| Formula | Space group | Case | Functional | Remark | Calculated band gap E$_{g}$ [eV] |
|---|---|---|---|---|---|
| AlFeMn | P4/nmm | - | r2SCAN | doubtful: it relaxed to a cell whose proportions differ from the given one's by over 8% | 0.00 |
| NiPt$_{5}$GeSi$_{2}$ | I-4m2 | (100) surface plane, thickness t = 3.9 Å | HISS | - | 0.00 |
| SrCrMn2F8 | Cmmm | - | HISS | not the ground state | 4.07 |
| ZnHgS$_{2}$ | Pna2$_{1}$ | (100) surface plane, thickness t = 10.2 Å | HSE12s | - | 2.23 |